First-principles data

compound; system; method; remark; result
gaseous Fe(CO)4(PMe3); name: tetracarbonyl(trimethylphosphine)iron; binary-encounter-Bethe (BEB) theory on Hartree-Fock orbitals with an ωB97M-V threshold; "not checked against measurements; its ionization threshold is unsure"; "total ionization cross section at an incident electron energy of 8 eV 0.144 Å²; total ionization cross section at an incident electron energy of 10 eV 0.609 Å²; total ionization cross section at an incident electron energy of 12 eV 1.12 Å²; total ionization cross section at an incident electron energy of 15 eV 2.22 Å²; total ionization cross section at an incident electron energy of 20 eV 5.99 Å²; total ionization cross section at an incident electron energy of 30 eV 13.7 Å²"
interstitial H near the HfO₂/Ge(001) interface; 7.0 Å into the Ge from interface 1, the upper (001) face of Ge against HfO2, bonded to 2 Ge at charge +1, bonded to 1 Ge at charge -1; DFT-HSE06; one site in one model; "net spin magnetic moment in charge state 0 1 μB; nearest-neighbor distance of the H atom, to Ge, charge state 0 1.656 Å; IAO partial charge on H (charge state 0) -0.07 e; max. Hirshfeld spin per atom (Ge, q = 0) 0.25 μB"